r2SCAN+rVV10 gives CsRhPuS3 (P21/m) a formation enthalpy of -1.40 eV per atom.